First-principles data

At the r²SCAN+rVV10//rev-vdW-DF2 level, Co(EtCp)2 adsorbed on Si-terminated CoSi2(111) precovered with 16.1 Si per nm² (1.49 nm² of surface per periodic cell) (remark: the same calculation in rev-vdW-DF2 missed its lab check on clean surfaces) shows an adsorption energy (negative if bound) of -1.75 eV.

At the rev-vdW-DF2 level, Ru(chd)(CO)3 adsorbed on Ru(0001) precovered with 3.8 CO per nm² (1.59 nm² cell, chd: 1,3-cyclohexadiene) (remark: this method missed its lab check on clean surfaces) shows an adsorption energy (negative if bound) of -3.77 eV and a change in adsorption energy from the clean surface (positive if weaker) of -0.04 eV.

According to optB88-vdW//rev-vdW-DF2, CH3CH2I(ads) on Ir(111) with an initial EtCp coverage of 1.9 per nm² (1.61 nm² of surface per periodic cell) (remark: the same calculation in rev-vdW-DF2 missed its lab check on clean surfaces) has an adsorption energy (negative if bound) of -1.02 eV.

At the RPBE-D3//r²SCAN+rVV10 level, trisilylamine adsorbed on GaN(0001), with NH2 on three in four of the top Ga atoms and NH3 on the rest (coverage 0.95 per nm², intact) (remark: not checked against measurements; the slab has an unscreened polarization field) shows an adsorption energy (negative if bound) of -0.49 eV.

At the RPBE//rev-vdW-DF2 level, AlCl3 adsorbed on Al-terminated RuAl(100) precovered with 11.2 CO per nm² (1.07 nm² cell) (remark: the same calculation in rev-vdW-DF2 missed its lab check on clean surfaces; it may split as it lands) shows an adsorption energy (negative if bound) of 0.15 eV.

According to r²SCAN+rVV10, aniline adsorbed on bare rutile GeO2(110) (adsorbed as the whole molecule, 0.93 per square nanometre) (remark: depends on the slab's thickness) has an adsorption energy (negative if bound) of -2.22 eV.

At the r²SCAN+rVV10//rev-vdW-DF2 level, Al(hfac)(CH3)2 adsorbed on Al/Cu-terminated θ-CuAl2(101) (hfac: hexafluoroacetylacetonate) (remark: the same calculation in rev-vdW-DF2 missed its lab check; some starts fell apart, so it may be short-lived) shows an adsorption energy (negative if bound) of -2.02 eV and a formation energy (against Al(s), CH4(g), H2O(g), HF(g) and H2(g)) of 7.94 eV.

At the HSE06-D3//r²SCAN+rVV10 level, pyridine adsorbed on fluorinated monoclinic ZrO2(001), with 7.5 bridging F per nm² (adsorbed as the whole molecule, 0.93 per square nanometre) (remark: not checked against measurements) shows an adsorption energy (negative if bound) of -1.55 eV.

According to rev-vdW-DF2//r²SCAN+rVV10, B2H6 on a fluorinated bixbyite In2O3(111) slab with 3.4 F in bridging sites per nm² (adsorbed as the whole molecule, 0.56 per square nanometre) (remark: not checked against measurements; at best metastable, as a reacted form is lower in r2SCAN+rVV10) has an adsorption energy (negative if bound) of -0.45 eV.

According to r²SCAN+rVV10, ZrCl4 on GaAs(100)-(2×2) whose outermost layer consists of As-S pairs (adsorbed as the whole molecule, 0.78 per square nanometre) (remark: not checked against measurements) has an adsorption energy (negative if bound) of -0.92 eV.

At the RPBE-D3//r²SCAN+rVV10 level, Ti(OMe)4 adsorbed on bare monoclinic HfO2(-111) (adsorbed as the whole molecule, 0.76 per square nanometre) (remark: not checked against measurements; counts from the monomer, though the vapour can be largely dimers) shows an adsorption energy (negative if bound) of -2.67 eV.

At the r²SCAN+rVV10//rev-vdW-DF2 level, I* on W-precovered, Si-terminated tetragonal WSi2(112) (18.5 W/nm²) (1.24 nm² of surface per periodic cell) (remark: the same calculation in rev-vdW-DF2 missed its lab check on clean surfaces; the layer is metastable) shows an adsorption energy (negative if bound) of -4.62 eV and a change in adsorption energy from the clean surface (positive if weaker) of -1.78 eV.

At the rev-vdW-DF2 level, BH3 adsorbed on Rh(100) (remark: this method missed its lab check) shows an adsorption energy (negative if bound) of -2.87 eV.

At the ωB97M-V//r²SCAN+rVV10 level, PH3 on the bare GaSb(110) surface (adsorbed as the whole molecule, 0.63 per square nanometre) (remark: the same calculation in r2SCAN+rVV10 missed its lab check) shows an adsorption energy (negative if bound) of -0.78 eV.

At the rev-vdW-DF2//r²SCAN+rVV10 level, Zr(NEtMe)4 adsorbed on fluorinated rutile SnO2(110), with 4.7 terminal F and 4.7 bridging F per nm² (adsorbed as the whole molecule, 0.58 per square nanometre) (remark: not checked against measurements; a lower structure may have been missed; depends on the slab's thickness; at best metastable, as a reacted form is lower in r2SCAN+rVV10) shows an adsorption energy (negative if bound) of -3.35 eV.

At the rev-vdW-DF2 level, chd adsorbed on Mo(110) precovered with 2.3 acac per nm² (1.75 nm² cell, acac: acetylacetonate, chd: 1,3-cyclohexadiene) (remark: this method missed its lab check on clean surfaces; the layer has a lower arrangement that the search missed) shows an adsorption energy (negative if bound) of -1.51 eV.